Computed values

| Formula | Symmetry | Case | Method | Defect formation energy [eV] |
|---|---|---|---|---|
| Ge1 Ir1 Mn1 Ti1 | F-43m | neutral Ir vacancy, 32-atom supercell, elemental reference states | PET-OMat-S (machine-learned potential) | 1.8 |